Computed values

Ca1 Cd2 in No. 74, r²SCAN geometry, a < b < c setting | r2SCAN with spin–orbit coupling | resistivity–mean free path product for transport along a, constant-λ approximation 16.1 ×10⁻¹⁶ Ω m² | (ρ₀λ)_b, constant mean free path 15.2 ×10⁻¹⁶ Ω m² | ρ₀λ product along c (constant mean free path approximation) 14.9 ×10⁻¹⁶ Ω m² | ρ·λ (constant-MFP model, with ρ taken as 3/Tr σ) 15.4 ×10⁻¹⁶ Ω m²
titanium nitride in No. 225, close-packed A-type step (square microfacet) on the N-terminated (111) surface, (335) vicinal model, 9.5 Å terrace width, non-reconstructed one-layer step, energetically preferred edge termination in PBEsol halfway between the chemical potential limits, 3-coordinate N as its lowest-coordinated atom, nitrogen deficiency of 0.33 atoms per edge repeat referenced to crystal and terraces | r2SCAN+rVV10 on rescaled PBEsol geometries (remark: such dipoles came out smaller than the few measured ones) | step dipole moment per repeat unit (positive when it reduces the work function) 1.133 D
bare (100)-oriented silicon surface with asymmetric dimers in a primitive (2×2) pattern, Br atom (bonded to Si of the surface; one of 2 alike) of reacted Br2 (split into 2 × Br (on Si)), 0.85 nm⁻² coverage | PBEsol ΔSCF on r2SCAN+rVV10 geometries (remark: its lab check passed, but had no case like this; other products may be lower) | Br 3d5/2 XPS peak position on a binding-energy scale zeroed at the adsorbate-free surface's vacuum level and calibrated with one measured line 74.10 eV
a free-standing (100) film of 6 cation layers cut from polar orthorhombic (Pca21) Hf0.5Zr0.5O2, polar axis c, Hf and Zr in alternate planes, with 2 HF taken up on each face per 26 Å² cell | PBEsol on r2SCAN+rVV10 geometries (remark: not checked against measurements; sensitive to the arrangement of H) | vacuum level of the positively polarized surface relative to the negatively polarized surface -0.16 eV
Ta(CH<sub>3</sub>)<sub>2</sub>* → Ta(CH<sub>2</sub>)(CH<sub>3</sub>)* + H* on the Si-terminated TaSi<sub>2</sub>(10-12) surface | rev-vdW-DF2 (remark: the barrier may be too low, as DFT didn't follow the whole path) | TS C···H distance (bond cleavage) 1.77 Å | transition-state imaginary-mode wavenumber with immobile slab atoms, sign dropped 740 1/cm | q<sub>ads</sub>(TS), net Bader charge 0.02 e | ZPE correction to E<sub>a</sub>,fwd -0.14 eV
a-InGaZnO<sub>4</sub> (cooling rate 270 K/ps), H atom (neighbours In at 1.92 Å (which has 3 O), In at 1.93 Å (4 O); nearest O at 2.59 and 2.63 Å) at an O vacancy holding one H (charge 0; as H on metal; the missing O was bonded to 2 In and 1 Zn; nearest metals In at 1.8 Å, In at 2.0 Å, In at 2.6 Å, Ga at 3.2 Å and Ga at 3.3 Å) | DFT (r2SCAN) (remark: not checked against measurements; a learned potential made the glass; this form is never the stable one in HSE06) | ¹H isotropic hyperfine coupling constant 65.3 MHz | ¹H hyperfine coupling tensor principal component (smallest in magnitude) 62.5 MHz | middle eigenvalue of the ¹H hyperfine matrix (ordered by magnitude) 63.0 MHz | A<sub>max</sub>(¹H) (hyperfine principal value of largest magnitude) 70.4 MHz
fluorinated (-111) facet of m-ZrO<sub>2</sub> carrying 18.0 F per square nanometre, reaction ZrCl* + 3 F* → Zr vacancy + ZrF3Cl(g) at a top Zr atom (originally bonded to already come out onto the surface, 6.4 Å from its site, and has 6 F), on a reconstructed surface, cell area 1.33 nm² | r2SCAN+rVV10 (remark: not checked against measurements; the surface has many rebuilt forms, and lower ones may exist; the surface is metastable, as it has a lower form) | ΔE<sub>des</sub> of the etch product 2.50 eV
Si<sub>3</sub>H<sub>8</sub>/C54-TiSi<sub>2</sub>(111) (Si termination, Br precoverage 8.8 nm⁻²), 1.36 nm² of surface per periodic cell | RPBE//rev-vdW-DF2 (remark: the same calculation in rev-vdW-DF2 missed its lab check on clean surfaces; the surface itself rearranges; the layer rearranges into a lower form than its reference; it may split as it lands; an adsorbed state may be short-lived; the search may have missed a lower arrangement of the layer; may include a further rebuilding of the surface; the layer is metastable; it binds differently on the clean surface) | shift in adsorption energy vs. the clean surface (positive if weaker) -0.24 eV
W(CO)* → W* + CO* step on silicon-terminated tetragonal WSi<sub>2</sub>(112) | harmonic transition-state theory on r2SCAN+rVV10//rev-vdW-DF2 (remark: the same calculation in rev-vdW-DF2 missed its lab check on barriers) | log10 k<sub>fwd</sub> (s⁻¹) at 200 °C -3.6 | log10 k<sub>fwd</sub> (s⁻¹) at 300 °C -0.7 | log10 k<sub>fwd</sub> (s⁻¹) at 400 °C 1.3 | log₁₀(k_−1/s⁻¹), reverse step, per site with θ = 1 for each reacting adsorbate, T = 300 °C 13.1
a-HfO<sub>2</sub> slab with 6.7 surface OH per nm², methoxo(methyl)bis(methylcyclopentadienyl)hafnium adsorbed on a full inhibitor layer of butylphosphonic acid (bound by BuPO3H2 + OH* → PC4H10O3* + H2O; 3.3 per nm²), cell footprint 1.19 nm² | optB88-vdW//r2SCAN+rVV10 (remark: not checked against measurements; one patch of a glass that a learned potential made) | adsorption energy for molecular (undissociated) adsorption, negative if favourable -1.18 eV
clean Ru(0001) surface, band of the up-and-down vibration of H bonded to three Ru (one mode per cell) at the reacting site after the step NH3 → NH2* + H* (NH3 dissociates at a bond to H), cell covering 1.0 square nanometres | DFT (PBEsol) (remark: not checked against measurements; the product may have lower forms) | infrared band strength per cell for out-of-plane polarisation 0.1 km/mol
Hf<sub>0.25</sub>Zr<sub>0.75</sub>O<sub>2</sub> in the polar orthorhombic phase (space group Pca2_1, No. 29) with uncompensated V_O on 3.12% of O sites, no applied stress, one SQS realization with cell contents Zr<sub>24</sub>Hf<sub>8</sub>O<sub>62</sub> | hybrid DFT (HSE06) (remark: not checked against measurements) | cell length a 5.259 Å | unit-cell edge b 5.053 Å | lattice constant c 5.062 Å